Calculated properties

With HSE06-D3(BJ)//r²SCAN+rVV10 with a CCSD(T) cluster correction, we obtain for the etch step (*O)3Si(OCH3) + H2O(g) → (*O)2Si(OCH3)(OH) + *OH (H2O breaking the Si-O back bond) on α-cristobalite SiO2(101) with 4.9 OCH3 per nm² (1.63 nm² cell) (remark: not checked against measurements) an adsorption energy before reaction (negative if bound) of -0.37 eV and a reaction energy (from the separated reactants to the product) of 0.38 eV.
With HSE06-D3(BJ)//r²SCAN+rVV10, we obtain for the etch step (*Ge)(*GeH)2Ge(NH2) + H2O(g) → (*Ge)(*GeH)Ge(NH2)(OH) + *GeH2 (H2O breaking the Ge-Ge chain bond) on Ge(110), with one H on each top Ge atom (1.36 nm² cell) (remark: not checked against measurements) an adsorption energy before reaction (negative if bound) of -0.35 eV and a reaction energy (from the separated reactants to the product) of 1.10 eV.